{"compound": "InGaZnO4 (amorphous, surface OH: 6.9 nm⁻²)", "system": "band of the antisymmetric Mo-O stretch of O bonded to Mo (one mode per cell) at the reacting site before the step O-H* + O-MoO2Cl* → (O)2MoO2* + HCl (earlier: MoO2Cl2 binds at O-H and loses Cl as HCl), simulation cell of 1.2 nm²", "method": "PBEsol", "remark": "such values missed their lab check in r2SCAN+rVV10; one small patch, and a learned potential made the glass", "harmonic wavenumber [cm-1]": 915}
{"compound": "α-Al2O3", "system": "complex of a C dopant on an Al site and an Y dopant on an Al site, charge -1, C1 symmetry, local vibrational mode: the 2nd highest of 2 found about its light atoms", "method": "r2SCAN", "remark": "its lab check passed, but had no case like this; the structure may be metastable in r2SCAN; may lie within the host's longitudinal optical band", "harmonic wavenumber [cm-1]": 903, "harmonic wavenumber (¹³C in place of ¹²C at the defect's C) [cm-1]": 888}
{"compound": "otherwise hydrogen-covered silicon (111) face", "system": "band of the bend of SiH bonded to three Si (2 modes per cell) at the reacting site after the step Si2H6(g) → Si2H5* + H* (at two neighbouring top atoms (bare Si and bare Si)), simulation cell of 1.2 nm²", "method": "r²SCAN+rVV10", "remark": "the product may have lower forms", "harmonic wavenumber (intensity-weighted mean) [cm-1]": 627, "harmonic wavenumber with D in place of H [cm-1]": 468}
{"compound": "molybdenite (MoS2)", "space_group": "P6_3/mmc", "system": "complex of a N dopant on a S site and a Ta dopant on a Mo site, 2H polytype, at the measured lattice, charge -1, Cs symmetry, local vibrational mode: the 3rd highest of 3", "method": "PBEsol", "harmonic wavenumber [cm-1]": 534}
{"compound": "3C-SiC", "system": "complex of a C antisite on the Si site and a C antisite on the Si site, 3C polytype, charge +1, Cs symmetry, local vibrational mode: the highest of 5", "method": "r2SCAN", "remark": "may lie within the host's longitudinal optical band", "harmonic wavenumber [cm-1]": 994}
{"compound": "otherwise clean Si0.75Ge0.25(001)-2×1", "system": "band of the Si-H stretch of SiH bonded to Ge and two Si (one mode per cell) at the reacting site before the step H* + H* → H2(g) (at the two atoms of one dimer (Si-H and Si-H)), simulation cell of 2.4 nm²", "method": "r²SCAN+rVV10", "harmonic wavenumber [cm-1]": 2160, "anharmonic wavenumber (Morse estimate) [cm-1]": 2079, "harmonic wavenumber with D in place of H [cm-1]": 1553}
{"compound": "α-cristobalite SiO2(101) with 4.9 single silanols per nm²", "system": "band of the bend of OH bonded to Si (the higher in wavenumber of 2 such; one mode per cell) at the reacting site after the step O-Ru(EtCp)* + N2H4 → O-Ru(NHNH2)* + EtCpH (earlier: Ru(EtCp)(dmpd) binds at O-H and loses dmpd as Hdmpd; dmpd = 2,4-dimethylpentadienyl), 1.6 nm² cell", "method": "rev-vdW-DF2", "remark": "such values missed their lab check in r2SCAN+rVV10; the product may have lower forms", "harmonic wavenumber [cm-1]": 1245}
{"compound": "hydroxylated m-HfO2(-111) surface (OH coverage: 2.3 nm⁻² terminal, 2.3 nm⁻² bridging)", "system": "band of the bend of CH bonded to two C and Ru (mixed with the C-C stretch of CH bonded to two C and Ru; the highest in wavenumber of 6 such; 2 modes per cell) at the reacting site after the step O-H* + RuCp2 → O-Ru(C5H5)* + CpH, simulation cell of 1.3 nm²", "method": "PBEsol", "remark": "such values missed their lab check in r2SCAN+rVV10; the product may have lower forms", "harmonic wavenumber (intensity-weighted mean) [cm-1]": 1393}